First-principles data

## orthorhombic TiNb$_{5}$GeSb (Pmm2, No. 25)
DFT (r2SCAN) results
bulk modulus: 170 GPa

## rhombohedral Sr$_{3}$PbTe$_{4}$ (R$\bar{3}$m, No. 166), temperature: 600, bands: hse06, doping: 21
Boltzmann transport at a constant relaxation time (r²SCAN's bands fitted to HSE06's, with spin-orbit coupling) results
peak power factor with holes at 600 K for 10 fs: 8.6 μW/(cm K²)
peak power factor with holes at 600 K for 10 fs along the best axis: 12.0 μW/(cm K²)
ratio of the best axis's peak power factor with holes at 600 K to the worst axis's at that doping: 5.8

## tetragonal FeNi$_{2}$ (100) surface (P4/mmm, No. 123)
DFT (r2SCAN) results
surface energy: 2.6 J/m²

## HfGaSb (Fdd2)
r²SCAN+rVV10 results
volume: 20 Å³ per atom